Calculated properties

formula	symmetry	case	theory	remark	result
hexagonal Y3Al5Si (30-32) surface	P-62m, no. 189	-	PBEsol	-	work function 3.78 eV
ZnNiO2	R-3m	-	r2SCAN+U	without scattering by spins	lattice thermal conductivity along a at 300 K by the Boltzmann equation in r2SCAN+U 12.09 W/(m K); lattice thermal conductivity along b at 300 K by the Boltzmann equation in r2SCAN+U 12.09 W/(m K); lattice thermal conductivity along c at 300 K by the Boltzmann equation in r2SCAN+U 12.15 W/(m K); lattice thermal conductivity in its best direction at 300 K by the Boltzmann equation in r2SCAN+U 12.15 W/(m K); mean lattice thermal conductivity with one isotope of each element at 300 K by the Boltzmann equation in r2SCAN+U 12.37 W/(m K)
rhombohedral Mn6Fe7	R-3m, no. 166	-	r2SCAN+DMFT at 600 K with a fixed double counting, paramagnetic, with an assumed rate for phonons	-	resistivity at 600 K by DMFT 112 μΩ cm; Seebeck coefficient at 600 K by DMFT -6 μV/K
orthorhombic ReO2	-	-	r²SCAN	-	calculated band gap 0.18 eV
tetragonal MnCu3 (100) surface	I4/mmm, no. 139	-	r²SCAN	-	work function 4.21 eV
monoclinic Ca9FeO10	C2/m, no. 12	-	r2SCAN+U	-	shear modulus 79 GPa; Young's modulus 195 GPa
tetragonal Sc2TiN3	I4/mmm, no. 139	double counting: following, bands: r2scan, kelvin: 600, wavelength: 633	r2SCAN+DMFT at 600 K with no U on the anions, paramagnetic	-	energy of the lowest plasmon by DMFT, for the best-conducting or the mean polarisation 1.73 eV
hexagonal LaPt4Cu (30-31) surface	P-6m2, no. 187	-	r²SCAN	-	surface energy 1.64 J/m²